crystal  case  functional  remark  result
H-passivated Si(110) with a single H bonded to every outermost Si atom  reaction Si-H* + PCl3 → Si-PCl2* + HCl, supercell area of 1.25 nm²  r2SCAN+rVV10  not checked against measurements  reaction energy to the adsorbed products, relative to the separated reactants -0.26 eV; reaction energy including product desorption, relative to the separated reactants 0.00 eV; ΔE_des (gaseous product) 0.26 eV
bare W(110)  reaction Hf(NO3)4 → HfN4O12* (with its ring open) at a full inhibitor layer of butanethiol (bound by BuSH → C4H9* + S* + ½ H2; 2.7 per nm²), 1.48 nm² cell  rev-vdW-DF2//r2SCAN+rVV10  not checked against measurements; a product has no bond to the surface, and might desorb; other bonds change too  reaction energy to the adsorbed products, relative to the separated reactants -5.28 eV
otherwise clean Si(001)-2×1, with its top two layers of Ge  reaction Cl* + H* → HCl(g) (recombinative desorption) at neighbouring atoms of two dimers in one row (Ge-Cl and Ge-H), surface supercell of 2.36 nm²  RPBE//r2SCAN+rVV10  not checked against measurements; a state with two lone dangling bonds may have a lower, spin-polarized form  reaction energy to the separated products 1.06 eV; reaction energy ΔE before by-product desorption, products adsorbed 1.07 eV; desorption energy of the volatile product -0.01 eV
step NH3* + O* → NH2* + OH* on NbSi2(10-12) with Si termination  -  RPBE//rev-vdW-DF2  not checked against measurements; the surface itself rearranges  reaction energy E_rxn, non-interacting separate adsorbates -0.17 eV
the reaction CH2CH* → CH2C* + H* on Al-terminated γ-TiAl(110)  -  rev-vdW-DF2  not checked against measurements  reaction energy E_rxn, non-interacting separate adsorbates -0.44 eV
elementary step *Al(N(CH3)3) → *Al + *N(CH3)3 on the Al termination of Al3Ti(110)  -  rev-vdW-DF2  this method puts whole depositions too far uphill  reaction energy E_rxn, non-interacting separate adsorbates -0.16 eV
CH3NH2* dissociation into CH3* and NH2* on the Al/Co-terminated CoAl(110) surface  -  rev-vdW-DF2  not checked against measurements  reaction energy E_rxn, non-interacting separate adsorbates -0.40 eV
the reaction Si2H6* → SiH3SiH2* + H* on Mo(110) precovered with 10.7 O per nm²  1.12 nm² cell  rev-vdW-DF2  not checked against measurements; the layer rearranges into a higher form than its reference, and a lower one may exist; an adsorbate has partly split; an adsorbed state may be short-lived; it may split as it lands; the layer rearranges into a lower form than its reference; the layer has a lower arrangement that the search missed  reaction energy E_rxn, non-interacting separate adsorbates -1.07 eV